Calculated properties

Task: estimate the PBE0-D3(BJ)//ωB97X-D3(BJ) result for gaseous W(PH3) (name: (phosphine)tungsten) (remark: not checked against measurements).
Answer: VDE of the anion after isomerisation 1.21 eV

Task: estimate the PBE0-D3(BJ)//ωB97X-D3(BJ) result for gaseous Mo(PMe3) (name: (trimethylphosphine)molybdenum) (remark: not checked against measurements).
Answer: negative-ion vertical detachment energy 0.06 eV

Task: estimate the B2GP-PLYP-D3(BJ)//ωB97X-D3(BJ) result for gaseous TaI (name: tantalum monoiodide) (remark: not checked against measurements; includes a large, rough spin-orbit shift; probably a little low, as the bonds to iodine come out too short).
Answer: negative-ion vertical detachment energy 1.86 eV

Task: estimate the CCSD(T)//ωB97X-D3(BJ) result for gaseous MnMe (name: methylmanganese) (remark: not checked against measurements).
Answer: negative-ion vertical detachment energy 0.88 eV

Task: estimate the PBE0-D3(BJ)//ωB97X-D3(BJ) result for gaseous RuHCl (name: chlorohydridoruthenium) (remark: not checked against measurements).
Answer: negative-ion vertical detachment energy 2.19 eV

Task: estimate the B2GP-PLYP-D3(BJ)//ωB97X-D3(BJ) result for gaseous GeMe3Cl (name: chlorotrimethylgermane) (remark: not checked against measurements; the ion is at best metastable).
Answer: VDE (fragmented anion, loosely held together) 3.33 eV

Q: What does r2SCAN-D4//ωB97X-D3(BJ) give for gaseous NiBr (name: nickel monobromide) (remark: not checked against measurements; the double hybrid and the other functionals disagree; a ground state's spin is unsure; an electronic state is unsure; not a one-electron transition, so may not be a spectrum's first strong band)?
A: The negative-ion vertical detachment energy is 1.84 eV.

Q: What does CCSD(T)//ωB97X-D3(BJ) give for gaseous IrOCl3 (name: trichlorooxoiridium) (remark: not checked against measurements; a ground state's spin is unsure; spin-contaminated; lacks the spin-orbit correction)?
A: The negative-ion vertical detachment energy is 4.61 eV.